crystal & space group & system & method & work function [eV] \\
\hline
ZrTi2 & P6/mmm & (20-21) surface & r²SCAN & 3.20 \\
CuGa₂LaPd & P4/nmm & (103) facet & r²SCAN & 3.84 \\
half-Heusler BiCuMg & F-43m & (100) facet & r²SCAN & 4.04 \\
NiSn₂ & Fm-3m & (110) facet, no spin & r²SCAN & 4.48 \\